DFT results

HgGa$_4$As$_4$S (R3m, #160)
functional: PBEsol
V/N: 23.2 Å3/atom

Ca$_3$Ag$_6$Sn$_5$Si (Fmm2, #42)
functional: r²SCAN
V/N: 23.6 Å3/atom

TiAg$_2$ (P6/mmm, #191)
functional: PET-OMAD-S (machine-learned potential)
V/N: 16.5 Å3/atom

Ta$_3$Ti$_3$In$_2$ (I4mm, #107)
functional: r²SCAN+rVV10+SOC
V/N: 18.2 Å3/atom

Pt8CoAuZn6 (Cmmm)
functional: SevenNet-l3i5 (machine-learned potential)
V/N: 14.8 Å3/atom

Te2O3ClF (P1)
functional: r²SCAN+D3(BJ)
V/N: 17.6 Å3/atom

AlIn$_5$Sb$_6$ (P31m, #157)
functional: HSE06
V/N: 34.0 Å3/atom

Y$_3$NiGa$_3$Si$_2$ (P$\bar{6}$2m, #189)
functional: PBEsol
V/N: 18.2 Å3/atom

Rh4NiPt3Ge4 (P-43m)
functional: HSE06
V/N: 15.4 Å3/atom

Nb$_{10}$FeCo (I4/mmm, #139)
functional: PET-OMat-S (machine-learned potential)
V/N: 17.1 Å3/atom

SrPb$_2$Te$_2$Se (C2, #5)
functional: r²SCAN
V/N: 34.0 Å3/atom

Ba3SrSi6 (Amm2)
functional: PET-OMat-S (machine-learned potential)
V/N: 27.1 Å3/atom

InBSb$_2$ (P3m1, #156)
functional: PET-OMAD-S (machine-learned potential)
V/N: 25.0 Å3/atom

Ta$_2$Nb$_4$CN$_5$ (C2/m, #12)
functional: r²SCAN+SOC
V/N: 10.7 Å3/atom

CaPd2Sn (P63/mmc)
functional: PBEsol
V/N: 20.1 Å3/atom

Co$_2$Ni$_2$PdSi$_{10}$ (Imm2, #44)
functional: GFN1-xTB (tight binding)
V/N: 14.8 Å3/atom